Simulation summary

Q: What does LAK on r²SCAN geometries give for a Ga atom (bonded to 4 O at 1.78 to 1.88 Å) in amorphous GaZnO_x (Ga/Zn = 2/1) (quenched sample no. 4, free of defects) (remark: such values missed their lab check; a learned potential made the glass)?
A: The ⁷¹Ga quadrupole coupling C_Q (eQV_zz/h) is 28.9 MHz.

Q: What does RPBE give for Bi_4 cluster adsorbed on Al(111) (non-reacted adsorption configuration) (remark: the same calculation in r2SCAN+rVV10 missed its lab check)?
A: The energy of the heaped or upright form relative to the flat-lying form is 0.54 eV.

Task: estimate the DFT-PBEsol result for the [112̄]-oriented open step on the nitrogen-terminated (111) face of TiN (Fm3̄m) (unreconstructed one-layer steps separated by 13.4 Å terraces on vicinal (7 11 9), minimum-energy edge termination in PBEsol with chemical potentials halfway between their limits, edge atom with fewest neighbors is N with 3, 1 fewer N per repeat length than bulk and terraces account for).
Answer: step relaxation energy per period (unrelaxed minus relaxed) -2302 meV, total coordination deficit per step period relative to the terraces (r_cut = 2.53 Å) 0.00, repeat distance along the step 5.16 Å and step height 2.43 Å

Q: What does rev-vdW-DF2//r²SCAN+rVV10 give for the etch step NF3(g) → F (on 1 Ta) + NF2 (on 1 Ta) (NF3 breaking its N-F bond) on clean TaC(100) slab (1.29 nm² surface cell) (remark: not checked against measurements)?
A: The reactant adsorption energy before reaction (negative means binding) is -0.37 eV and the reaction energy ΔEr from the isolated reactants to the product is -4.09 eV.

Task: estimate the TASK on r²SCAN+rVV10 geometries result for 2H-WS₂ (P63/mmc) substitutionally doped with vanadium to 5.7×10²⁰ cm⁻³ (3.12% of the tungsten sites) (layered bulk, neutral dopants in a periodic supercell, undoped r2SCAN+rVV10 lattice parameters, without SOC) (remark: not checked against measurements).
Answer: shift of the valence band maximum on doping, referenced to the host atomic cores 0.081 eV, remaining spectral weight at the top of the valence band 97 %, vanadium character of the valence band edge 6.7 %, CBM shift upon doping, with host-core alignment 0.027 eV, conduction-band-edge spectral weight after doping 98 % and V character of the CBM 4.7 %

Q: What does r²SCAN+rVV10 give for a Hf atom (bonded to 4 N, and to N of the surface) of intact adsorbed Hf(NMe2)4 on distorted cubic TaN(100) without adsorbates (θ = 0.65 nm⁻²) (remark: the thin slab distorts; the surface is metastable, as it has a lower form)?
A: The minimum Hf–N bond length is 2.06 Å, the longest Hf–N bond length is 2.29 Å, the Hf–N(surf) bond length is 2.06 Å and the height relative to the topmost heavy atom of the surface before adsorption is 2.1 Å.

Q: What does PBE0-D3(BJ)//ωB97X-D3(BJ) give for the gas-phase protolysis Ga(CH3)3 + CH3CH(CH3)OH → Ga(CH3CH(CH3)O)(CH3)2 + CH4 (remark: the same calculation in ωB97M-V missed its lab check on activation energies)?
A: The ΔH‡(298 K) relative to separated reactants on the singlet surface is 22.3 kJ/mol.

Task: estimate the HSE06 on r²SCAN geometries result for an O atom (bonded to 3 In and 1 Zn; 3.12 Å from the defect) at an O vacancy (charge +2; the missing O was bonded to 3 In and 2 Zn; nearest metals In at 2.3 Å, Zn at 2.5 Å, In at 2.5 Å, Zn at 2.5 Å and In at 2.6 Å) in amorphous InGaZnO_x (In/Ga/Zn molar ratio 4/1/1) (remark: such values missed their lab check; a learned potential made the glass; includes a lasting rearrangement of the glass).
Answer: ¹⁷O NMR quadrupolar coupling parameter C_Q 2.07 MHz

Q: What does r²SCAN+rVV10 give for initially clean rutile GeO₂(110) with 5.6 adsorbed HCl molecules per nm² (1.07 nm² surface cell) (remark: sensitive to the slab's thickness)?
A: The valence band edge of the top half of the slab, referenced to the vacuum level is -7.03 eV and the CBM of the slab's upper half vs. vacuum is -5.20 eV.

Task: estimate the DFT-r2SCAN result for monoclinic (P21/c) Hf0.5Zr0.5O2 with Al on 12.5% of the cation sites and Mo on 6.25% of the cation sites (stress-free, one quasi-random Hf13Zr13Al4Mo2O64 cell) (remark: not checked against measurements).
Answer: pseudocubic lattice parameter, shortest axis 5.085 Å, median of the three pseudocubic lattice parameters 5.100 Å and maximum pseudocubic lattice parameter 5.338 Å

Q: What does harmonic transition-state theory on rev-vdW-DF2 give for the elementary step Ru(dmbd)(CO)₃* → Ru(CO)₃* + dmbd* on NH-precovered Ru(0001) (7.5 NH/nm²) (1.59 nm² cell, dmbd: 2,3-dimethylbutadiene) (remark: this method missed its lab check on clean surfaces' barriers; a ligand is bound by another atom than usual; the layer has a lower arrangement that the search missed; a lower path may have been missed; only an estimate, as no saddle converged; may be too fast, as any rise to the separated fragments isn't counted)?
A: The log10 of the forward rate coefficient in s⁻¹ at 200 °C is 1.7, the log10 of the forward rate coefficient in s⁻¹ at 300 °C is 4.1 and the log10 of the forward rate coefficient in s⁻¹ at 400 °C is 5.8.

Task: estimate the r²SCAN+rVV10 result for a shorted capacitor of wurtzite Al0.67Sc0.33N (0001) between Ti-ended TiN(111) electrodes (8 cation planes thick, ordered alloy with zigzag chains of the rarer cation, rock-salt TiN strained to fit the film, abrupt single-domain model, with Ru in place of the metal of the electrode's first plane at its top interface, polarized away from the top interface) (remark: not checked against measurements; the electrode is strained by up to 5.6%; an electrode reconstructed).
Answer: through-thickness electric field in the film (positive along P, negative against it) -0.2 MV/cm

Q: What does r²SCAN on HSE06 geometries give for a defect pair of an oxygen atom occupying a nitrogen lattice site and hydrogen at an interstitial site in c-BN (charge +1, spin 1/2, about C3v symmetry, nucleus: N with 4 B at 1.54 to 1.57 Å, 4.54 Å from the atom with the most spin, mean of 3 alike) (remark: this charge is never the stable one; in a test radical the isotropic part was over 25% off the all-electron value)?
A: The a_iso(¹⁴N) is 3.98 MHz and the ¹⁴N anisotropic hyperfine constant b (A∥ = a + 2b) is 0.52 MHz.

Q: What does DFT-r2SCAN give for an O atom (bonded to 3 In and 1 Zn; 2.58 Å from the defect) at an O vacancy with one H 2.5 Å away (charge -1; as H on metal; the missing O was bonded to 3 In; the metals nearest to the vacant site are In at 1.9 Å, In at 2.2 Å, In at 2.4 Å, In at 2.5 Å and Ga at 3.6 Å) in amorphous InGaZnO_x (In/Ga/Zn molar ratio 5/1/6) (remark: not checked against measurements; a learned potential made the glass; it may ionize in a larger cell; metals trap two of the electrons, and in HSE06 such forms are almost never as stable as charge +1; includes a lasting rearrangement of the glass; without the cell's charged background, about 0.2 eV higher per unit of positive charge; with the core hole its sign may differ)?
A: The initial-state O 1s core-level shift (CLS) from the mean O binding energy in the defect-free film is 0.43 eV and the O 1s binding energy shift without final-state effects, relative to the same atom in the absence of the defect is 0.06 eV.

Task: estimate the optB88-vdW//rev-vdW-DF2 result for the reaction of adsorbed SiCl with adsorbed H to form adsorbed HCl and adsorbed Si on rhodium (100) (remark: the same calculation in rev-vdW-DF2 missed its lab check; the path's real top is probably higher; probably too high; only an estimate, as no saddle converged; a reactant or product has no intact minimum).
Answer: activation energy relative to the separately adsorbed reactants 1.79 eV

Q: What does HSE06-D3(BJ)//r²SCAN+rVV10 give for the etch step *GaBr2 + HBr(g) → *GaBr2-Br + H (on 1 As), where Br is shared with In (HBr splitting its H-Br bond; once the site has reacted with 2 HBr) on clean (110) facet of In₀.₅Ga₀.₅As (1.46 nm² surface cell) (remark: not checked against measurements; the alloy is an ordered stand-in)?
A: The E_ads of the reactant (negative if bound) is -0.53 eV and the energy of the product state with respect to the non-interacting reactants is -0.92 eV.

Q: What does PBEsol on rescaled r²SCAN geometries give for cleavage fracture on a (111) plane decorated with Al_Cu substitutional defects in Cu (Fm3̄m) (18.09 Al atoms/nm² (1 per primitive in-plane cell), charge-neutral supercell, cleaved between atomic layers 2.06 Å apart) (remark: not checked against measurements)?
A: The relaxed work of separation W_sep (both surfaces combined) is 2.66 J m-2.

Task: estimate the HSE06 on r²SCAN geometries result for an O atom (bonded to 2 In and 1 Ga; 2.80 Å from the defect) at an O vacancy (charge +2; the missing O was bonded to 3 In; nearest metals In at 2.7 Å, In at 2.7 Å, Ga at 2.8 Å, In at 2.9 Å and In at 3.2 Å) in amorphous In-Ga oxide (In:Ga = 1:1) (remark: such values missed their lab check; a learned potential made the glass).
Answer: ¹⁷O NMR quadrupolar coupling parameter C_Q 4.90 MHz

Task: estimate the rev-vdW-DF2 result for the band of the antisymmetric Si-C stretch of CH3 bonded to Si (mixed with the rock of CH3 bonded to Si; one mode per cell) at the reacting site after the step SiMe3(NMe2) → SiMe3* + NMe2* on Ag(111) with no preadsorbed species (cell area 1.2 nm²) (remark: the product may have lower forms).
Answer: d_avg of the bonds involved in the stretching mode 1.902 Å

Task: estimate the r²SCAN+rVV10 result for HfO₂:Sc (Pca2₁, 12.5% cation-site substitution, 3.12% of O sites vacant for charge balance) (in-plane lattice fixed to the polar phase's (111) plane at 0% biaxial strain, most stable orientation of this phase, one Hf₂₈Sc₄O₆₂ special quasirandom structure) (remark: not checked against measurements).
Answer: pseudocubic lattice parameter, shortest axis 5.035 Å, median of the three pseudocubic lattice parameters 5.066 Å and maximum pseudocubic lattice parameter 5.198 Å

Task: estimate the DD-r²SCAN result for a copper atom occupying a lanthanum lattice site in hexagonal La₂O₃ (M_tot = 1 μ_B at q = +1, M_tot = 0 μ_B at q = 0) (remark: it has rearranged away from the named sites; the same atoms are lower as another defect; the host also self-traps holes; such values missed their lab check).
Answer: vertical emission energy for radiative hole capture at charge state 0 0.16 eV and vertical optical ionization energy, hole to the valence band, initial charge state +1 2.40 eV

Q: What does PBE0-D3(BJ)//ωB97X-D3(BJ) give for a gas-phase intermediate on the protolysis route from PtF₆ + CH₃OH to Pt(CH₃O)F₅ + HF (triplet, whose only reacting bonds are the old Pt-F and the new H-F) (remark: not checked against measurements; strong spin-orbit coupling is left out)?
A: The relative enthalpy ΔH at 298 K (isolated reactants taken as zero) is -39.4 kJ/mol.

Task: estimate the r²SCAN on HSE06 geometries result for a defect pair of a chlorine atom occupying an oxygen lattice site and a gallium atom occupying an aluminum lattice site in α-Al₂O₃ (charge +2, spin 1/2, about C1 symmetry, nucleus: Al with 6 O at 1.83 to 1.98 Å, 1.94 Å from the atom with the most spin).
Answer: Voronoi spin population of the atom -0.004 electrons

Task: estimate the DFT-PBEsol result for Cu substituting for Si at the coincidence interface of tetragonal MoSi₂(110) with Ta-terminated WC-type TaN(0001) (one solute atom per 0.71 nm², with TaN strained 2.8% and 2.5% to fit a 4:9 surface-cell match at 0.1° rotation) (remark: the same calculation in r2SCAN missed its lab check; an idealized interface, with no sites tried inside the TaN; the conductor would break within itself first).
Answer: solute-induced change in the work of separation per solute atom in the Rice-Wang model, solute on the TaN side after fracture (negative = embrittling) 0.94 eV

Task: estimate the PBE0-D3(BJ)/SMD//B3LYP-D4 result for the aqueous cleavage of the Si-N bond of SiF3-NHSiF3 (a cluster model of silicon nitride) by HF with H3O⁺ (3 further explicit waters, etchant at 1 mol/L, its parts already together, associative path) (remark: this method missed its lab check; the change with temperature is unreliable; rough, as its top isn't a saddle; ωB97M-V's Si-N barriers are far below those from measured etch rates).
Answer: base-10 logarithm of the per-bond Eyring rate in s⁻¹ at 80 °C and a pre-associated etchant concentration of 1 mol L⁻¹ 6.8

Q: What does DD-PBE0 on HSE06 geometries give for a defect pair of a magnesium atom occupying a hafnium lattice site and a nitrogen atom occupying an oxygen lattice site in ZrHfO₄ (Pc) (polar orthorhombic phase, Hf and Zr in alternate (001) planes, charge +2, spin 1/2, on the O site with 2 Hf and 1 Zr at a mean 2.11 Å, about C1 symmetry, nucleus: O with 1 N at 1.34 Å, 1 Mg at 2.09 Å, 1 Zr at 2.39 Å and 1 Hf at 2.89 Å, 1.34 Å from the atom with the most spin)?
A: The isotropic ¹⁷O hyperfine constant A_iso is -20.0 MHz, the anisotropic part b of the ¹⁷O hyperfine interaction (A∥ = a_iso + 2b) is -36.6 MHz, the quadrupolar coupling constant χ of oxygen-17 is -12.2 MHz and the Voronoi spin population of the atom is 0.199 electrons.

Q: What does r²SCAN + Landauer transport give for the Co_Ni substitutional defect at the (011) twin boundary of MnP-type NiSi (boundary loaded with 1.51 solute atoms per nm²) (remark: this method missed its lab check on pure metals' clean boundaries; the solute hardly binds there; the solute's site lies off the boundary plane; may not be converged)?
A: The ΔRA relative to the clean boundary is 0.4 fΩ m², the resistance–area product (RA) is 2.24 fΩ m², the electron reflection coefficient R (mean) is 55.8 % and the Landauer conductance per unit area is 0.2488 ×10¹⁵ S/m².

Task: estimate the DFT-HSE06 result for F on O's site next to Ti on Zr's site in monoclinic ZrO2 (P21/c) (charge 0, spin 1/2, on the O site with 3 Zr at a mean 2.09 Å, about C1 symmetry, nucleus: F with 1 Ti at 2.14 Å and 2 Zr at 2.18 to 2.28 Å, part of the defect, 2.14 Å from the atom with the most spin).
Answer: Voronoi spin population of the atom 0.014 electrons and local p-channel spin population (PAW-sphere projection) 0.001 electrons

Q: What does DFT-r2SCAN give for a defect pair of a strontium atom occupying a hafnium lattice site and an yttrium atom occupying a hafnium lattice site in ferroelectric orthorhombic HfO₂ (energetically preferred configuration in each charge state) (remark: the pair may not be bound; its two charges lie on unlike sites or axes; not checked against measurements)?
A: The (-/3-) defect level above the top of the valence band is 0.60 eV, the pressure derivative of the (-1/-3) level position above the valence-band maximum is 10 meV/GPa and the shift per unit pressure of the (-1/-3) trap depth measured from the conduction band edge, EC − ET is 1 meV/GPa.

Task: estimate the PBE0-D3(BJ)//ωB97X-D3(BJ) result for the gas-phase dissociative electron attachment e⁻ + TeMe(NiPr2) → Te(NiPr2) + CH3⁻ (remark: not checked against measurements).
Answer: thermochemical threshold Eth(0 K) 2.07 eV

Q: What does DFT-HSE06 give for N vacancy close to the Si(001)/Si₄O₅N₂ interface (3.0 Å from interface 2 in a-Si₄O₅N₂, coordinated by 3 Si) (remark: one site in one model; the defect moves or rebonds away from this site; its rebonding leaves an atom further out short of a bond)?
A: The shortest Si-Si distance across the vacancy in charge state 0 is 2.96 Å and the max. Hirshfeld spin per atom (Si, q = 0) is 0.51 μB.

Task: estimate the PBEsol on HSE06 geometries result for an O vacancy (charge 0; 6.2 Å into the amorphous SiO2 from the interface; nearest its centre are Si at 1.3 Å, Si at 1.4 Å and O at 2.2 Å) in a stack of monoclinic HfO2(001) on amorphous SiO2 (remark: atoms' shifts narrowly missed their lab check; one small model of the interface).
Answer: initial-state O 1s XPS shift produced by the defect at a single atomic site 3.7 Å from its center -0.01 eV, initial-state Si 2p XPS shift produced by the defect at a single atomic site 3.8 Å from its center 0.08 eV, initial-state Si 2p XPS shift produced by the defect at a single atomic site 3.9 Å from its center 0.00 eV, initial-state O 1s XPS shift produced by the defect at a single atomic site 4.0 Å from its center -0.04 eV and initial-state O 1s XPS shift produced by the defect at a single atomic site 4.1 Å from its center 0.05 eV